When the Al_Cu–P_Cu defect pair in Cu [Fm$\bar{3}$m, #225] (cell with 108 lattice sites, actual separation 4.40 Å, nominal site separation 4.37 Å, 2 mutual host neighbours) is calculated with r²SCAN, the change in relaxation volume upon pair formation is 0.1 Å^3, the largest shift in position of any host atom is 0.04 Å, the Bader charge on Al is 1.76 e, the nearest Al–Cu separation is 2.53 Å, the displacement of Al from the ideal lattice site is 0.02 Å and the Bader charge on P is -0.57 e.